DFT results

With HSE06-D3(BJ)//r²SCAN+rVV10, we obtain for the reaction Si3H8(g) → Si3H7* + H* (dissociative adsorption) at the two atoms of one dimer (bare Si and bare Si) on clean Si(001)-2×1 (2.36 nm² cell) (remark: not checked against measurements) a reactant adsorption energy (negative if bound) of -1.05 eV and an overall reaction energy, from the separated reactants to the product of -2.86 eV.
Calculations on the etch step (*O)2Si(OH)2 + H3PO4(g) → (*O)Si(OH)2(OPO(OH)2) + *OH (H3PO4 breaking the Si-O back bond; once the site has reacted with 1 H2O) on hydroxylated α-cristobalite SiO2(101) surface with a single-silanol density of 4.9 OH/nm² (in-plane supercell area: 1.63 nm2) with rev-vdW-DF2//r²SCAN+rVV10 (remark: not checked against measurements) yield a reactant adsorption energy before reaction (negative means binding) of -1.43 eV, a reaction energy ΔE_r from the isolated reactants to the product of -0.74 eV and a reaction energy from the separated reactants to the product, at the best site found of -1.13 eV.